## WN2 (Fd-3m), C on N's site, in equilibrium with the phases into which the crystal would decompose
r2SCAN with HSE06 band edges results
formation energy at the VBM for charge state -1: 4.54 eV

## rhombohedral CdInAsS (R3m), Li replacing Cd (Li_Cd)
HSE results
(0/−) defect level above the top of the valence band: 0.04 eV
(0/−) defect level below the bottom of the conduction band: 0.88 eV

## orthorhombic barium indium selenide BaIn2Se4 (Fddd), In on the Ba site (In_Ba), Wyckoff position 8a (0.12, 0.12, 0.12)
r2SCAN+rVV10 with HSE06 band edges results
(+/0) defect level above the top of the valence band: 1.03 eV
(+/0) defect level below the bottom of the conduction band: 1.64 eV
(0/−) defect level above the top of the valence band: 1.31 eV
(0/−) defect level below the bottom of the conduction band: 1.36 eV

## double perovskite NaLaFeWO6, neutral vacancy on the La sublattice (V_La), La-rich chemical potentials
r2SCAN+U results
ΔM_net: 1 μB

## m-hafnium(IV) oxide, N–Si complex (N_i–Si_Hf)
HSE results
remark: the host may rearrange around Si_Hf–N_i(-3); shallow levels aren't counted
lowest stable charge state q_min: -3 e

## MgTa2O6 (P42/mnm), interstitial Ta
r2SCAN with HSE06 band edges results
number of unpaired electrons in the +5 charge state: 0.00
number of unpaired electrons in the +3 charge state: 0.00
number of unpaired electrons in the +1 charge state: 0.00
number of unpaired electrons in the 0 charge state: 1
number of unpaired electrons in the -1 charge state: 0.00

## spinel tritin tetranitride, Sn self-interstitial (Sn_i)
r2SCAN with HSE06 band edges results
remark: further charges may be stable
(+/0) defect level below the bottom of the conduction band: 0.01 eV

## orthorhombic strontium hexafluorozirconate (SrZrF6) (Cmme), Li replacing Sr (Li_Sr)
r2SCAN with HSE06 band edges results
number of unpaired electrons in the +1 charge state: 0.00
number of unpaired electrons in the 0 charge state: 1
number of unpaired electrons in the -1 charge state: 0.00

## orthorhombic zirconium cobalt silicide ZrCoSi (Pnma), (001) facet, Zr-terminated, with Si beneath
r²SCAN results
sphere-integrated magnetic moment of the topmost cobalt atoms: 1.32 μB

## cubic ordered In0.25Al0.75P (P-43m), (210) facet, terminated by a half-occupied layer of Al, with P, Al (out of InAl) and P beneath, from the bulk band edges
HSE results
IP: 6.4 eV

## β-antimony dioxide (C2/c), N replacing O (N_O), site (0.09, 0.09, 0.97), multiplicity 8, Wyckoff letter f
r2SCAN with HSE06 band edges results
(+/0) defect level above the top of the valence band: 0.31 eV
(+/0) defect level below the bottom of the conduction band: 3.21 eV
(0/−) defect level above the top of the valence band: 1.21 eV
(0/−) defect level below the bottom of the conduction band: 2.30 eV

## Ti3Al0.25Ge0.75C2 (P63/mmc), random alloy
r²SCAN results
formation enthalpy: -0.9 eV atom⁻¹

## zinc-blende ZnSe (F-43m), W on Zn's site
r2SCAN with HSE06 band edges results
(2+/+) defect level above the top of the valence band: 1.25 eV
(2+/+) defect level below the bottom of the conduction band: 1.16 eV
(+/0) defect level above the top of the valence band: 1.97 eV
(+/0) defect level below the bottom of the conduction band: 0.44 eV

## Y2O2(O2) (C2/m), Y vacancy, in equilibrium with the phases into which the crystal would decompose
r2SCAN with HSE06 band edges results
remark: further charges may be stable
defect formation energy with E_F halfway between the VBM and CBM: 0.48 eV

## orthorhombic molybdenum iron phosphide MoFeP (Pnma)
r²SCAN results
first-neighbor distance r(Fe–P): 2.20 Å
first-neighbor distance r(Mo–P): 2.43 Å

## monoclinic Y2MoO6, (100) facet, O-terminated, with O and Y beneath
r²SCAN results
half the trace of the surface stress tensor (tensile positive): -0.7 N/m

## monoclinic ScSbSe3 (P21/m), F replacing Se (F_Se), Wyck. 2e, frac. coords 0.09 0.25 0.83, defect's lowest-energy growth limit
r2SCAN+rVV10 with HSE06 band edges results
defect formation energy with E_F halfway between the VBM and CBM: 1.28 eV

## monoclinic barium trimolybdate (BaMo3O10) (P21/c), O self-interstitial (O_i)
r2SCAN with HSE06 band edges results
free-to-bound emission linewidth at 300 K (electron capture in charge state +1): 0.77 eV

## rhombohedral ordered LiTa0.25Nb0.75O3 (R3), Li vacancy diffusion, ion charge: 1, path: the easiest
r2SCAN on a learned potential's paths results
migration energy: 1.29 eV

## MnSiO3 (C2/c)
r2SCAN+U results
energy above the convex hull: 5 meV atom⁻¹
volumetric mass density: 3.75 g/cm3
measured: MnSiO3 (rhodonite, P-1): density = 3.7 g/cm³

## orthorhombic Ca3AsN, (100) facet, Ca-terminated, with CaAsN beneath, from the bulk band edges
r²SCAN results
conduction band minimum below the vacuum level: 0.6 eV

## cubic NaBa4Sb3O12 (Im-3m), Si replacing Sb (Si_Sb)
r2SCAN with HSE06 band edges results
remark: further charges may be stable
zero-phonon transition energy for electron capture by the q = 0 defect: 2.20 eV
reorganisation energy λ for electron capture by a centre of charge 0: 1.43 eV
mean phonon energy ħω for electron capture at q = 0: 51 meV
lower bound to the Huang-Rhys S factor for electron capture at a centre in charge state 0: 27.8
classical electron capture barrier ΔE_b (initial charge 0): 0.10 eV
PL peak position for radiative electron capture by the 0 charge state: 0.77 eV

## Cu2CdGeSe2S2 (Fmm2), Mg on Cu's site
HSE results
(+/0) defect level above the top of the valence band: 1.21 eV
(+/0) defect level below the bottom of the conduction band: 0.01 eV

## cubic niobium(II) oxide (NbO) (Pm-3m), (110) facet, NbO-terminated, with Nb2O2 beneath
r²SCAN results
work function φ: 3.0 eV